DFT results

Crystal; Case; Method; Remark; Result
amorphous indium zinc oxide with an atomic In:Zn ratio of 2:1; "Zn atom (bonded to 4 O; 3.57 Å from the defect) at an O vacancy holding one H (charge +1; as H on metal; the missing O was bonded to 4 In and 1 Zn; nearest metals Zn at 2.1 Å, In at 2.3 Å, In at 2.3 Å, In at 2.5 Å and In at 2.7 Å)"; r2SCAN meta-GGA; "such values missed their lab check; a learned potential made the glass"; "C_Q (e²qQ/h) of ⁶⁷Zn -25.7 MHz; η (EFG) 0.69"
amorphous mixed oxide of indium, gallium and zinc in the atomic proportions 2:1:3; "Zn atom (bonded to 4 O; to 5 O without the defect; 2.99 Å from the defect) at an O vacancy holding one H (charge +1; as H on metal; the missing O was bonded to 2 In and 2 Zn; nearest metals Zn at 2.0 Å, In at 2.3 Å, In at 2.3 Å, Zn at 3.0 Å and Zn at 3.1 Å)"; LAK on r2SCAN geometries; "such values missed their lab check; a learned potential made the glass"; C_Q (e²qQ/h) of ⁶⁷Zn -16.8 MHz
amorphous In-Ga-Zn oxide (In:Ga:Zn = 2:1:2); Zn atom (bonded to 4 O at 1.92 to 2.04 Å), defect-free, quenched sample 7; r2SCAN with semicore states; "such values missed their lab check; a learned potential made the glass"; C_Q (e²qQ/h) of ⁶⁷Zn -7.3 MHz
amorphous In-Ga-Zn oxide (In:Ga:Zn = 1:1:4); "Zn atom (bonded to 4 O; 3.79 Å from the defect) at interstitial H (charge +1; as a hydroxyl; nearest metals Zn at 2.3 Å, Ga at 2.4 Å, Zn at 2.5 Å, Ga at 2.6 Å and Zn at 3.1 Å)"; r2SCAN meta-GGA; "such values missed their lab check; a learned potential made the glass; includes a lasting rearrangement of the glass"; "C_Q (e²qQ/h) of ⁶⁷Zn -19.9 MHz; η (EFG) 0.78"
amorphous mixed oxide of indium, gallium and zinc in the atomic proportions 3:1:1; "Zn atom (bonded to 4 O; 2.15 Å from the defect) at an O vacancy (charge +2; the missing O was bonded to 2 In and 2 Zn; nearest metals Zn at 2.1 Å, In at 2.2 Å, In at 2.4 Å, Zn at 3.1 Å and In at 3.8 Å)"; LAK on r2SCAN geometries; "such values missed their lab check; a learned potential made the glass"; C_Q (e²qQ/h) of ⁶⁷Zn 27.1 MHz
amorphous indium zinc oxide with an atomic In:Zn ratio of 1:2; "Zn atom (bonded to 3 O; to 4 O without the defect; 3.34 Å from the defect) at an O vacancy (charge +2; the missing O was bonded to 4 Zn; nearest metals Zn at 2.0 Å, Zn at 2.4 Å, Zn at 2.8 Å, Zn at 2.8 Å and Zn at 3.1 Å)"; LAK on r2SCAN geometries; "such values missed their lab check; a learned potential made the glass; includes a lasting rearrangement of the glass"; C_Q (e²qQ/h) of ⁶⁷Zn 55.6 MHz
amorphous gallium zinc oxide with an atomic Ga:Zn ratio of 1:2; "Zn atom (bonded to 4 O; 3.70 Å from the defect) at an O vacancy with one H 2.1 Å away (charge +1; as H on metal; the missing O was bonded to 3 Ga; the metals nearest to the vacant site are Ga at 1.9 Å, Ga at 2.2 Å, Ga at 2.4 Å, Zn at 2.6 Å and Zn at 2.7 Å)"; r2SCAN meta-GGA; "such values missed their lab check; a learned potential made the glass"; "C_Q (e²qQ/h) of ⁶⁷Zn 18.5 MHz; η (EFG) 0.15"
amorphous mixed oxide of indium, gallium and zinc in the atomic proportions 1:4:1; "Zn atom (bonded to 4 O; 3.65 Å from the defect) at an O vacancy (charge 0; the missing O was bonded to 3 Ga; nearest metals Ga at 2.2 Å, Ga at 2.3 Å, Ga at 2.3 Å, Zn at 2.8 Å and Ga at 3.1 Å)"; LAK on r2SCAN geometries; "such values missed their lab check; a learned potential made the glass; includes a lasting rearrangement of the glass"; C_Q (e²qQ/h) of ⁶⁷Zn -28.4 MHz
amorphous Ga-Zn oxide (Ga:Zn = 1:5); "Zn atom (bonded to 5 O; 3.56 Å from the defect) at interstitial H (charge -1; as H on metal; nearest metals Zn at 1.7 Å, Zn at 1.7 Å, Zn at 2.2 Å, Zn at 2.8 Å and Zn at 3.4 Å)"; HSE06 on r2SCAN geometries; "such values missed their lab check; a learned potential made the glass; usually not the lowest form at this charge"; C_Q (e²qQ/h) of ⁶⁷Zn -27.4 MHz
amorphous indium zinc oxide with an atomic In:Zn ratio of 1:3; "Zn atom (bonded to 5 O; 2.63 Å from the defect) at interstitial H (charge -1; as a hydroxyl; nearest metals Zn at 2.5 Å, In at 2.5 Å, Zn at 2.6 Å, In at 2.7 Å and Zn at 2.7 Å)"; HSE06 on r2SCAN geometries; "such values missed their lab check; a learned potential made the glass; it may ionize in a larger cell; metals trap two of the electrons, and in HSE06 such forms are almost never as stable as charge +1"; C_Q (e²qQ/h) of ⁶⁷Zn 24.7 MHz
amorphous indium zinc oxide with an atomic In:Zn ratio of 1:5; "Zn atom (bonded to 4 O; 3.52 Å from the defect) at interstitial H (charge -1; as H on metal; nearest metals In at 1.8 Å, Zn at 2.7 Å, In at 2.8 Å, Zn at 2.9 Å and Zn at 2.9 Å)"; HSE06 on r2SCAN geometries; "such values missed their lab check; a learned potential made the glass; usually not the lowest form at this charge; includes a lasting rearrangement of the glass"; C_Q (e²qQ/h) of ⁶⁷Zn 14.2 MHz
amorphous mixed oxide of indium, gallium and zinc in the atomic proportions 4:1:1; "Zn atom (bonded to 5 O; to 4 O without the defect; 3.95 Å from the defect) at an O vacancy holding one H (charge +1; as H on metal; the missing O was bonded to 2 In, 1 Ga and 1 Zn; nearest metals Ga at 1.9 Å, In at 2.3 Å, Zn at 2.5 Å, In at 2.7 Å and In at 3.9 Å)"; HSE06 on r2SCAN geometries; "such values missed their lab check; a learned potential made the glass"; C_Q (e²qQ/h) of ⁶⁷Zn 15.7 MHz
amorphous mixed oxide of indium, gallium and zinc in the atomic proportions 1:1:2; "Zn atom (bonded to 4 O; 3.70 Å from the defect) at an O vacancy (charge +2; the missing O was bonded to 1 In and 2 Ga; nearest metals Ga at 1.8 Å, In at 2.4 Å, Ga at 2.7 Å, Ga at 3.2 Å and In at 3.6 Å)"; HSE06 on r2SCAN geometries; "such values missed their lab check; a learned potential made the glass"; C_Q (e²qQ/h) of ⁶⁷Zn -11.4 MHz
amorphous In-Ga-Zn oxide (In:Ga:Zn = 1:3:6); Zn atom (bonded to 4 O at 1.89 to 2.05 Å), defect-free, quenched sample 8; r2SCAN with semicore states; "such values missed their lab check; a learned potential made the glass; the sign means little, as η is near 1"; C_Q (e²qQ/h) of ⁶⁷Zn -19.4 MHz
amorphous In-Ga-Zn oxide (In:Ga:Zn = 3:2:1); "Zn atom (bonded to 5 O; 3.76 Å from the defect) at an O vacancy holding one H (charge +1; as H on metal; the missing O was bonded to 1 In, 1 Ga and 2 Zn; nearest metals Ga at 1.9 Å, Zn at 2.3 Å, In at 2.5 Å, Zn at 2.6 Å and Ga at 3.2 Å)"; HSE06 on r2SCAN geometries; "such values missed their lab check; a learned potential made the glass; includes a lasting rearrangement of the glass"; C_Q (e²qQ/h) of ⁶⁷Zn -8.5 MHz
amorphous InGaZnO4 of low density (5.24 g/cm³); "Zn atom (neighbours O at 1.96, 1.98 and 2.03 Å; H at 1.65 Å; nearest metal In at 3.13 Å; 1.65 Å from the defect) at an O vacancy holding one H (charge -1; as H on metal; the missing O was bonded to 2 In and 1 Zn; nearest metals In at 1.5 Å, In at 1.8 Å, Zn at 2.1 Å, Ga at 3.3 Å and Zn at 3.5 Å)"; HSE06 on r2SCAN geometries; "such values missed their lab check; a learned potential made the glass; it may ionize in a larger cell; metals trap two of the electrons, and in HSE06 such forms are almost never as stable as charge +1"; "C_Q (e²qQ/h) of ⁶⁷Zn 13.8 MHz; η (EFG) 0.56"
amorphous mixed oxide of indium, gallium and zinc in the atomic proportions 1:3:2; "Zn atom (with a share of the trapped electrons; neighbours O at 1.93, 1.98 and 2.05 Å; nearest metal In at 2.56 Å; 2.19 Å from the defect) at an O vacancy holding one H (charge -1; as H on metal; the missing O was bonded to 2 In, 1 Ga and 1 Zn; nearest metals Ga at 2.1 Å, In at 2.2 Å, Zn at 2.2 Å, In at 2.4 Å and Zn at 3.2 Å)"; HSE06 on r2SCAN geometries; "such values missed their lab check; a learned potential made the glass; it may ionize in a larger cell; metals trap two of the electrons, and in HSE06 such forms are almost never as stable as charge +1"; "C_Q (e²qQ/h) of ⁶⁷Zn 16.2 MHz; η (EFG) 0.51"
amorphous gallium zinc oxide with an atomic Ga:Zn ratio of 1:1; "Zn atom (neighbours O at 1.89, 1.92, 2.06 and 2.48 Å; nearest metal Ga at 2.90 Å; 3.07 Å from the defect) at an O vacancy (charge +2; the missing O was bonded to 1 Ga and 3 Zn; nearest metals Ga at 2.2 Å, Zn at 2.7 Å, Zn at 2.8 Å, Zn at 2.8 Å and Zn at 3.1 Å)"; LAK on r2SCAN geometries; "such values missed their lab check; a learned potential made the glass; includes a lasting rearrangement of the glass"; "C_Q (e²qQ/h) of ⁶⁷Zn 35.1 MHz; η (EFG) 0.83"
amorphous mixed oxide of indium, gallium and zinc in the atomic proportions 2:3:1; "Zn atom (bonded to 5 O; 2.84 Å from the defect) at an O vacancy holding two H (charge +2; as one H on metal and a hydroxyl; the missing O was bonded to 1 In, 2 Ga and 1 Zn; nearest metals Ga at 1.8 Å, Ga at 2.3 Å, In at 2.4 Å, Zn at 2.8 Å and Ga at 3.4 Å)"; LAK on r2SCAN geometries; "such values missed their lab check; a learned potential made the glass"; C_Q (e²qQ/h) of ⁶⁷Zn 22.4 MHz
amorphous mixed oxide of indium, gallium and zinc in the atomic proportions 5:1:3; "Zn atom (bonded to 4 O; 2.86 Å from the defect) at an O vacancy (charge +2; the missing O was bonded to 2 In and 2 Zn; nearest metals In at 2.1 Å, Zn at 2.4 Å, In at 2.5 Å, Zn at 2.7 Å and Zn at 2.9 Å)"; r2SCAN meta-GGA; "such values missed their lab check; a learned potential made the glass; includes a lasting rearrangement of the glass"; "C_Q (e²qQ/h) of ⁶⁷Zn 15.4 MHz; η (EFG) 0.23"
amorphous gallium zinc oxide with an atomic Ga:Zn ratio of 5:1; "Zn atom (bonded to 3 O; 3.92 Å from the defect) at an O vacancy holding one H (charge +1; as H on metal; the missing O was bonded to 3 Ga; nearest metals Ga at 1.7 Å, Ga at 1.8 Å, Ga at 2.6 Å, Ga at 3.3 Å and Ga at 3.4 Å)"; r2SCAN meta-GGA; "such values missed their lab check; a learned potential made the glass; includes a lasting rearrangement of the glass"; "C_Q (e²qQ/h) of ⁶⁷Zn 34.3 MHz; η (EFG) 0.87"
amorphous In-Ga-Zn oxide (In:Ga:Zn = 1:2:1); "Zn atom (bonded to 4 O; 2.60 Å from the defect) at interstitial H (charge -1; as H on metal; nearest metals Ga at 1.6 Å, Zn at 2.6 Å, Ga at 2.8 Å, Zn at 2.9 Å and In at 3.0 Å)"; HSE06 on r2SCAN geometries; "such values missed their lab check; a learned potential made the glass; usually not the lowest form at this charge; includes a lasting rearrangement of the glass"; C_Q (e²qQ/h) of ⁶⁷Zn -14.3 MHz
amorphous mixed oxide of indium, gallium and zinc in the atomic proportions 2:1:1; "Zn atom (bonded to 6 O; 3.53 Å from the defect) at interstitial H (charge -1; as a hydroxyl; nearest metals Ga at 2.2 Å, Zn at 2.3 Å, In at 2.4 Å, In at 3.0 Å and In at 3.0 Å)"; HSE06 on r2SCAN geometries; "such values missed their lab check; a learned potential made the glass; it may ionize in a larger cell; metals trap two of the electrons, and in HSE06 such forms are almost never as stable as charge +1"; C_Q (e²qQ/h) of ⁶⁷Zn 10.3 MHz
amorphous mixed oxide of indium, gallium and zinc in the atomic proportions 5:1:6; Zn atom (bonded to 4 O at 1.90 to 2.08 Å), melt-quench model no. 7, without defects; r2SCAN with semicore states; "such values missed their lab check; a learned potential made the glass"; C_Q (e²qQ/h) of ⁶⁷Zn -25.0 MHz